Calculations on Ni₂VP₃(010) [Pmc2₁, #26] (8.6 Å thick film) with PBEsol+DMFT yield a largest lasting moment of a d shell in the paramagnet of 0.997 μB, a largest instantaneous moment of a d shell of 2.049 μB and a mass enhancement of the quasiparticles of 1.826. Calculations on a substitutional palladium dopant (Pd_Cr) in bcc Cr (substituted fraction x = 1/32) with PBEsol+DMFT yield a largest lasting moment of a d shell in the paramagnet of 0.181 μB and a largest instantaneous moment of a d shell of 1.966 μB. With PBEsol+DMFT, we obtain for orthorhombic GdVO₃(001) (7.9 Å thick film) (remark: not the ground state) a largest lasting moment of a d shell in the paramagnet of 1.899 μB and a largest instantaneous moment of a d shell of 2.131 μB. With PBEsol+DMFT, we obtain for a silicon-for-germanium substitution (Si_Ge) in La₂NiGeO₆ [C2/m, #12] (substituted fraction x = 1/4) (remark: not the ground state) a largest lasting moment of a d shell in the paramagnet of 1.859 μB and a largest instantaneous moment of a d shell of 1.901 μB. Calculations on Mo substituting for Cd in chalcopyrite CdSnAs2 [I-42d] (1 in 8) with PBEsol+DMFT yield a largest lasting moment of a d shell in the paramagnet of 0.605 μB and a largest instantaneous moment of a d shell of 1.805 μB. With PBEsol+DMFT, we obtain for a platinum-for-nickel substitution (Pt_Ni) in NiC₂O₄ [P2₁/c, #14] (substituted fraction x = 1/4) (remark: not the ground state) a largest lasting moment of a d shell in the paramagnet of 1.894 μB and a largest instantaneous moment of a d shell of 1.924 μB. Calculations on neutral antisite indium on the iron sublattice (In_Fe) in TaFe₄In [F4̄3m, #216] (24-atom supercell) with PBEsol+DMFT yield a largest lasting moment of a d shell in the paramagnet of 1.162 μB and a largest instantaneous moment of a d shell of 2.080 μB. With PBEsol+DMFT, we obtain for a molybdenum-for-sulfur substitution (Mo_S) in GaS [R3̄m, #166] (substituted fraction x = 1/14) a largest lasting moment of a d shell in the paramagnet of 2.317 μB and a largest instantaneous moment of a d shell of 2.735 μB. Calculations on a film with its surfaces parallel to the (111) planes of WMo (thickness t ≈ 7 Å) with PBEsol+DMFT yield a largest lasting moment of a d shell in the paramagnet of 0.096 μB, a largest instantaneous moment of a d shell of 1.756 μB and a mass enhancement of the quasiparticles of 1.054. With PBEsol+DMFT, we obtain for Ru3Co3Ge2Si4 [Amm2] a largest lasting moment of a d shell in the paramagnet of 0.385 μB and a largest instantaneous moment of a d shell of 1.421 μB. With PBEsol+DMFT, we obtain for Ni₂AuInSb(112̄0) [P3m1, #156] (6.3 Å thick film) a largest lasting moment of a d shell in the paramagnet of 0.143 μB, a largest instantaneous moment of a d shell of 0.987 μB and a mass enhancement of the quasiparticles of 1.320. With PBEsol+DMFT, we obtain for a copper-for-ruthenium substitution (Cu_Ru) in RuCoNi₂ [P6̄m2, #187] (x_Cu = 25%) a largest lasting moment of a d shell in the paramagnet of 1.058 μB and a largest instantaneous moment of a d shell of 1.700 μB. Calculations on Co₂Cu₃ [C2/m, #12] with PBEsol+DMFT yield a largest lasting moment of a d shell in the paramagnet of 0.873 μB, a largest instantaneous moment of a d shell of 1.623 μB and a mass enhancement of the quasiparticles of 2.411. With PBEsol+DMFT, we obtain for RuCo₆ [R3̄, #148] a largest lasting moment of a d shell in the paramagnet of 0.679 μB, a largest instantaneous moment of a d shell of 1.617 μB and a mass enhancement of the quasiparticles of 2.108. With PBEsol+DMFT, we obtain for Co₂Sb₂TeS [P2₁, #4] a largest lasting moment of a d shell in the paramagnet of 0.102 μB, a largest instantaneous moment of a d shell of 1.354 μB and a mass enhancement of the quasiparticles of 1.262. With PBEsol+DMFT, we obtain for a neutral vacant nitrogen site (Va_N) (site 4 of 5) in Ta₂NbV₂N₅ [P3m1, #156] (40-atom supercell) a largest lasting moment of a d shell in the paramagnet of 0.415 μB and a largest instantaneous moment of a d shell of 1.779 μB.